Simulation summary

Q: What does DFT-r2SCAN give for HfV3N4 [Pm-3m, no. 221]?
A: The mass density is 8.445 g/cc, the mean NN distance is 2.119 Å, the a is 4.239 Å, the average distance from Hf to its 6 nearest neighbors is 2.119 Å and the average distance from V to its 6 nearest neighbors is 2.119 Å.

Task: estimate the DFT-HSE06 result for AuInSn [F-43m] (remark: doubtful).
Answer: density of states within about 0.4 eV of the Fermi energy 0.268 states/eV per atom

Q: What does r2SCAN+D4 give for the neutral Vac_{Fr} defect in Fr2CuF5 [P4/mmm, no. 123] (32-atom cell)?
A: The density of states within about 0.4 eV of the Fermi energy is 0.253 states/eV per atom, the degree of spin polarisation around EF is 66.41 %, the cell spin magnetic moment is 4.754 μ_B and the largest atomic spin magnetic moment is 0.780 μ_B.

Task: estimate the DFT-HSE06 result for HfZrCN(100) surface [I-4m2, no. 119] (4.6 Å film) (remark: doubtful).
Answer: density of states within about 0.2 eV of the Fermi energy 0.270 states/eV per atom

Q: What does MS-B86bl give for Ti4P5 [I4/m, no. 87]?
A: The density of states within about 0.4 eV of the Fermi energy is 0.400 states/eV per atom.

Q: What does DFT (LDA) give for FeNi5(010) surface [Cmmm, no. 65] (5.2 Å film)?
A: The workfunction is 4.64 eV.

Q: What does vdW-DF2 give for the neutral Cu_{i} defect in LaCu4AsP2 [P4/nmm, no. 129] (32-atom cell)?
A: The density of states within about 0.4 eV of the Fermi energy is 0.169 states/eV per atom.

Task: estimate the r2SCAN+D3(BJ)-ATM result for the P_{Se} defect (next to 4 Cd) in BeCd4Se5 [I-4, no. 82] (1 in 15) (remark: doubtful: the moment doesn't fit the electron count, so bands are partly filled on this k-mesh).
Answer: cell spin magnetic moment 0.778 μ_B and largest atomic spin magnetic moment 0.186 μ_B

Task: estimate the DFT-r2SCAN result for the Si_{Ga} defect (site 2 of 5) in InGa5N5As [Cm, no. 8] (1 in 15).
Answer: density of states within about 0.4 eV of the Fermi energy 0.066 states/eV per atom

Q: What does DFT-r2SCAN give for Y6PdBi2(10-10) surface [P-62m, no. 189] (7.2 Å film)?
A: The mean NN distance is 3.006 Å, the height difference between the highest and lowest nuclei in the film is 5.457 Å and the closest atom–atom distance is 2.854 Å.

Q: What does DFT-r2SCAN give for TaOsSb(110) surface [F-43m, no. 216] (13.1 Å film)?
A: The workfunction is 4.28 eV.

Task: estimate the r2SCAN+rVV10 result for Mo substituting for Ge in post-perovskite MgGeO3 [Cmcm] (1 in 6).
Answer: cell spin magnetic moment 2 μ_B

Q: What does DFT-HSE06 give for the Ga_{Al} defect in CaAl2B2O7 [R32, no. 155] (1 in 8)?
A: The a is 4.810 Å, the length of lattice vector c is 23.75 Å, the mean distance between the dopant and its 4 nearest neighbours is 1.827 Å and the relative variation of the volume per atom is 0.651 %.

Task: estimate the r2SCAN+rVV10+SOC result for LaPo [Fm-3m].
Answer: atomic volume 36.1 A^3/atom

Q: What does r2SCAN+D3(BJ)-ATM give for CdZn2STe2 [I-4m2, no. 119]?
A: The atomic volume is 26.9 A^3/atom.

Q: What does DFT-HSE06 give for the Cu_{Zn} defect (site 1 of 2) in Mg3CdZn2O6 [Pmm2, no. 25] (1 in 8)?
A: The energy of substitution is 2.30 eV.